crystal  case  method  remark  result
adlayer of chd on Ru(10-11)  1.59 nm² cell, chd: 1,3-cyclohexadiene  optB88-vdW//rev-vdW-DF2  not checked against measurements; at best metastable in rev-vdW-DF2  average adsorption energy per adsorbate at a coverage of 0.6 nm⁻² (negative if bound) -2.54 eV; average adsorption energy per adsorbate at a coverage of 2.5 nm⁻² (negative if bound) -2.55 eV
CH3 adsorbed on Mo(110)  simulation cell of 1.12 nm² in the surface plane  RPBE//rev-vdW-DF2  a forced packing, past saturation  average adsorption energy per adsorbate at a coverage of 11.6 nm⁻² (negative if bound) -1.02 eV